Calculations on cubic ZrVF6 (Fm-3m) (transition: Néel) with r2SCAN+U fit to orders yield a Weiss temperature θ from a fit to spin-configuration energies of -23 K. Calculations on monoclinic Ba2N2(CN2) (C2/m) with r2SCAN yield a formation energy per atom of -0.80 eV per atom.